## CsIrSe₂ (space group R-3m)
PBEsol results
mean electron effective mass: 0.29 m_e

## TaCr₇ (space group I4/mmm)
HSE06 results
calculated band gap: 0.0 eV

## AlPSnS (space group P3m1)
HSE06+D3 results
volume: 25 Å³/atom

## BaSrCaFeO₅ (space group Imm2), at 4 GPa
r2SCAN results
remark: doubtful
volume: 14 Å³/atom